First-principles data

[DFT (PBE)] ordered NiGe0.5Si0.5 [Pmn21, No. 31], -3.6% [100] uniaxial strain, lateral dimensions fixed: DOS within ~0.2 eV of EF = 0.318 states/eV per atom, strain energy per atom = 10.95 meV per atom, uniaxial normal stress (compression negative) = -7.003 GPa
[DFT (r2SCAN)] TaHfB2 [P4/mmm, No. 123], same cell size and shape as HfTaC2: DOS within ~0.2 eV of EF = 0.270 states/eV per atom, Fermi velocity averaged over the Fermi surface = 8.802 10⁵ m/s
[DFT (LDA)] NiAs-type SnCu: DOS within ~0.2 eV of EF = 0.321 states/eV per atom, Fermi velocity averaged over the Fermi surface = 11.22 10⁵ m/s
[optB88-vdW] Cu5Mg2 [I4/mmm, No. 139]: DOS within ~0.2 eV of EF = 0.316 states/eV per atom
[WC] AlCoAg2 [Fm-3m, No. 225]: DOS within ~0.2 eV of EF = 1.165 states/eV per atom, Fermi velocity averaged over the Fermi surface = 2.676 10⁵ m/s, spin polarization near the Fermi level = -68.19 %, maximum spin magnetic moment on a single atom = 1.295 Bohr magnetons
[DFT (PBE)] Al3CuLa [I4mm, No. 107]: DOS within ~0.2 eV of EF = 0.288 states/eV per atom
[SCAN] TaZrS3Te [P3m1, No. 156]: DOS within ~0.2 eV of EF = 0.768 states/eV per atom
[DFT (PBE)] Ag2Na3 [P4/mmm, No. 123], strained +1.5% in shear between [100] and [001]: DOS within ~0.2 eV of EF = 0.285 states/eV per atom
[DFT (PBE)] SnHfSe2Te2, nanosheet, +1.5% in-plane biaxial strain: DOS within ~0.2 eV of EF = 0.279 states/eV per atom, avg. in-plane σ2D (tension > 0) = 0.854 N/m
[PW91] L12 FePt3 [Pm-3m, No. 221]: DOS within ~0.2 eV of EF = 0.988 states/eV per atom, Fermi velocity averaged over the Fermi surface = 3.315 10⁵ m/s, spin polarization near the Fermi level = -31.93 %, maximum spin magnetic moment on a single atom = 3.313 Bohr magnetons [observed: ordered moment = 3.3 μB (Cu3Au type, for Fe, 0 K, saturation moment)]
[DFT (LDA)] Cu3Pt2Co3 [P4mm, No. 99], strained +5.4% in shear between [001] and [110]: DOS within ~0.2 eV of EF = 0.907 states/eV per atom, spin polarization near the Fermi level = -51.92 %, maximum spin magnetic moment on a single atom = 1.644 Bohr magnetons
[DFT (PBE)] PbB2CGe [Ima2, No. 46], P = 3 GPa: DOS within ~0.2 eV of EF = 0.166 states/eV per atom
[SCAN] ordered Si0.5Sn0.5 [Cm, No. 8] (remark: doubtful): DOS within ~0.2 eV of EF = 0.034 states/eV per atom
[DFT (PBE)] Zr2PbO3 [P-6m2]: DOS within ~0.2 eV of EF = 0.554 states/eV per atom
[DFT (PBEsol)] Ru4LaCe [F-43m, No. 216], P = 4 GPa (remark: doubtful): DOS within ~0.2 eV of EF = 0.948 states/eV per atom
[PBE+D3(BJ)] CuZn4Ca [Cmmm, No. 65]: DOS within ~0.2 eV of EF = 0.417 states/eV per atom
[DFT (LDA)] Ge3SiC2 [P3m1], at 0.5 GPa: DOS within ~0.2 eV of EF = 0.290 states/eV per atom
[DFT (PBE)] MgLi [P-6m2, No. 187], same cell size and shape as LiCd: DOS within ~0.2 eV of EF = 0.484 states/eV per atom, Fermi velocity averaged over the Fermi surface = 8.205 10⁵ m/s
[RPBE+SOC] MoTiN2 [P3m1, No. 156]: DOS within ~0.2 eV of EF = 0.440 states/eV per atom, Fermi velocity averaged over the Fermi surface = 2.363 10⁵ m/s
[DFT (PBEsol)] WAs2 [C2/m], on the lattice of NbAs2: DOS within ~0.2 eV of EF = 0.447 states/eV per atom
[r2SCAN+rVV10] ordered Si0.5Ge0.125Sn0.375 [P2, No. 3]: DOS within ~0.2 eV of EF = 0.016 states/eV per atom
[PBEsol+U] ordered Ta0.5Nb0.5O2 [Cmmm, No. 65]: DOS within ~0.2 eV of EF = 0.461 states/eV per atom
[DFT (r2SCAN)] B2 RuTi, P = 6 GPa: DOS within ~0.2 eV of EF = 0.227 states/eV per atom, Fermi velocity averaged over the Fermi surface = 7.646 10⁵ m/s
[DFT (PBEsol)] YAu2 [I4/mmm]: DOS within ~0.2 eV of EF = 0.361 states/eV per atom, Fermi velocity averaged over the Fermi surface = 6.449 10⁵ m/s
[DFT (r2SCAN)] PtMoS4, nanosheet: DOS within ~0.2 eV of EF = 0.755 states/eV per atom
[DFT (PBEsol)] TaP [P-6m2], -2.25% biaxial strain in the (11-20) plane: DOS within ~0.2 eV of EF = 0.158 states/eV per atom, Fermi velocity averaged over the Fermi surface = 4.230 10⁵ m/s, strain energy per atom = 21.06 meV per atom, mean in-plane stress (negative in compression) = -9.229 GPa
[TPSS] PtAgCuAl [Pmmm], +1% uniaxial strain along [010]: DOS within ~0.2 eV of EF = 0.359 states/eV per atom, Fermi velocity averaged over the Fermi surface = 7.340 10⁵ m/s
[DFT (PBE)] WCrCN [R3m, No. 160]: DOS within ~0.2 eV of EF = 0.261 states/eV per atom, Fermi velocity averaged over the Fermi surface = 3.984 10⁵ m/s, maximum spin magnetic moment on a single atom = 1.307 Bohr magnetons
[DFT (PBE)] V2MnSi [Fm-3m] (remark: doubtful): DOS within ~0.2 eV of EF = 1.300 states/eV per atom, Fermi velocity averaged over the Fermi surface = 2.373 10⁵ m/s, spin polarization near the Fermi level = -32.01 %, maximum spin magnetic moment on a single atom = 1.663 Bohr magnetons
[DFT (PBEsol)] Mn2PCl [P3m1, No. 156], magnetic moments reversed on every other (0001) plane: DOS within ~0.2 eV of EF = 0.860 states/eV per atom, Fermi velocity averaged over the Fermi surface = 1.462 10⁵ m/s, maximum spin magnetic moment on a single atom = 3.134 Bohr magnetons, energy relative to the FM-initialized state = -24.89 meV per Mn atom
[revTPSS] ordered Sn0.125Ge0.25Si0.625 [P3m1, No. 156], (0001)-plane biaxial strain: +1.6%, cell clamped out of plane: DOS within ~0.2 eV of EF = 0.120 states/eV per atom, strain energy per atom = 0.532 meV per atom, mean in-plane stress (negative in compression) = 2.931 GPa
[r2SCAN+rVV10] PtWS2Se2 [P3m1, No. 156] (remark: doubtful): DOS within ~0.2 eV of EF = 0.166 states/eV per atom